Calculated properties

Within DFT-PBEsol, diffusion of the pair of substitutional Zr and a vacancy on Al sites along the Σ3 (112)[1-10] symmetric tilt grain boundary in L12 Al3Sc (remark: not checked against measurements) is found to have a segregation energy from the same defect in bulk Al3Sc (negative if bound) of -2.22 eV.